First-principles data

formula & space group & system & theory & relative volume change [%] \\
\hline
rhombohedral SnZnTe$_{2}$ & R$\bar{3}$m, rhombohedral & P = 1 GPa & GGA-PBEsol & -1.742 \\
10H-ZnS & P63mc & at 4.5 GPa & GGA-PBE & -5.550 \\
tetragonal Pb$_{2}$ScTaO$_{6}$ (lead scandium tantalum oxide) & P4/mmm, tetragonal & P = 2 GPa & r²SCAN & -1.115 \\
SrSiSb & R3 & at 1.5 GPa & GGA-PBEsol & -3.335 \\
EuGe2-type barium silicide & - & P = 4 GPa & GGA-PBEsol & -6.072 \\
hexagonal TaVN$_{2}$ & P$\bar{6}$, hexagonal & P = 6 GPa & GGA-PBE & -2.007 \\
rhombohedral ZrTiO$_{4}$ (zirconium titanate) & R$\bar{3}$m, rhombohedral & P = 3 GPa & GGA-PBEsol & -1.121 \\
trigonal AlB$_{2}$As$_{3}$ & P$\bar{3}$m1, trigonal & P = 1.5 GPa & PBE+D3(BJ) & -2.173 \\
PbFCl-type BaFCl & - & P = 0.5 GPa & r²SCAN & -1.014 \\
trigonal TiWC & P3m1, trigonal & P = 5 GPa & GGA-PBEsol & -1.854 \\
Ta2O5 & I4/mmm & at 6 GPa & GGA-PBEsol & -3.787 \\
rhombohedral InAlSb$_{2}$ & R3m, rhombohedral & P = 2 GPa & GGA-PBE & -4.168 \\
tetragonal Sn$_{2}$CO$_{2}$ & I$\bar{4}$m2, tetragonal & P = 3 GPa & GGA-PBEsol & -3.008 \\
rhombohedral InLiH$_{2}$F$_{2}$ & R3m, rhombohedral & P = 4 GPa & GGA-PBEsol & -6.704 \\
tetragonal Sr$_{2}$RuNbO$_{6}$ & P4/mmm, tetragonal & P = 4.5 GPa & GGA-PBEsol & -2.226 \\
trigonal HgAgBrI & P3m1, trigonal & P = 1.5 GPa & PBE+D3(BJ) & -5.977 \\
tetragonal Ni$_{2}$InBi & P4mm, tetragonal & P = 4 GPa & GGA-PBEsol & -3.478 \\
Ga2NP & R3m & at 6 GPa & GGA-PBE & -5.217 \\
rhombohedral ScIn$_{2}$AlO$_{6}$ & R3, rhombohedral & P = 5 GPa & GGA-PBEsol & -2.562 \\
rhombohedral In$_{4}$GaAsSb$_{4}$ & R$\bar{3}$m, rhombohedral & P = 1 GPa & r²SCAN & -1.594 \\
tetragonal B$_{2}$S$_{2}$Te & I4$_{1}$md, tetragonal & P = 1.5 GPa & GGA-PBE & -2.114 \\
tetragonal Sc$_{2}$ZnSi & P4/mmm, tetragonal & P = 1.5 GPa & GGA-PBEsol & -1.629 \\
tetragonal CeRuPO & P4/nmm, tetragonal & P = 10 GPa & GGA-PBEsol & -6.519 \\
tetragonal Sn$_{2}$HfTiO$_{6}$ & I4mm, tetragonal & P = 8 GPa & GGA-PBEsol & -5.525 \\
tetragonal MoW$_{2}$N$_{3}$ & I4/mmm, tetragonal & P = 6 GPa & r²SCAN & -1.609 \\
ReIrCu2N6 & R-3 & at 16 GPa & GGA-PBEsol & -5.471 \\
hexagonal Co2Ge & P63/mmc & at 2 GPa & GGA-PBE & -0.961 \\
Cd2SnMgO4 & P4mm & at 7.5 GPa & GGA-PBE & -12.82 \\
trigonal Hf$_{2}$ZrO$_{6}$ & P$\bar{3}$m1, trigonal & P = 15 GPa & r²SCAN & -4.863 \\
rhombohedral Li$_{2}$Sn$_{2}$C$_{3}$ & R3m, rhombohedral & P = 6 GPa & GGA-PBEsol & -5.598 \\
Al4NPAs2 & R3m & at 3 GPa & r²SCAN & -3.015 \\
rhombohedral MnPSe$_{3}$ (manganese selenophosphate) & R$\bar{3}$, rhombohedral & P = 2 GPa & rev-vdW-DF2 & -6.055 \\